Simulation summary

DFT-PBE predicts that Ag2PdSn (Pm) (+2% biaxial strain in the (001) plane) has a theoretical band gap of 0.0 eV.
HSE06@PBE predicts that ordered Sn0.2Si0.8 (Cm) (remark: doubtful: the k-points may have missed a band edge, or a crossing of bands) has a theoretical band gap of 0.8 eV.
HSE06@PBE gives ZnZrI6 (R3) (+1.5% [11-20]/[1-100] shear strain) a theoretical band gap of 2.4 eV.
PBEsol+U predicts that SrPbHf2O6 (Pmm2) has a theoretical band gap of 3.2 eV.
DFT-PBE predicts that ordered CsBr0.5I0.5 (P4/mmm) has a theoretical band gap of 4.0 eV.
GLLB-SC gives Cd2SnMgO4 (Pmm2) (-0.8% biaxial strain parallel to (001)) a theoretical band gap of 1.8 eV.
DFT-PBEsol predicts that titanium orthosilicate (C2) (+1% biaxial strain parallel to (010)) has a theoretical band gap of 3.5 eV.
GFN1-xTB (tight binding) predicts that ordered Ge0.25Si0.75 (C2/m) (uniaxial [100] strain of -0.75%) has a theoretical band gap of 0.3 eV.
DFT-PBE predicts that SnCd2Se3 (I4/mmm) (+2.4% biaxial strain in (100), no Poisson relaxation) has a theoretical band gap of 0.0 eV.
DFT (LDA) predicts that TiNbN2 (P-6m2) (uniaxial [0001] strain of +2%) has a theoretical band gap of 0.0 eV.
DFT-r2SCAN gives TaNbC2 (P-6m2) (+2.25% biaxial strain in the (10-10) plane) a theoretical band gap of 0.0 eV.
DFT-PBE gives TaV2MoCN3 (P3m1) (+2.4% biaxial strain in the (0001) plane, other dimensions held) a theoretical band gap of 0.0 eV.
DFT-PBEsol gives B2 ZrRu (Pm-3m) (at 2 GPa) a theoretical band gap of 0.0 eV.
revTPSS gives Al6N5As (Cm) a theoretical band gap of 0.0 eV.
r2SCAN+rVV10 predicts that SnPbSi2O8 (Pmmm) has a theoretical band gap of 1.4 eV.
DFT-PBE predicts that L12 Pt3Ga (uniaxial [001] strain of +1.5%) has a theoretical band gap of 0.0 eV.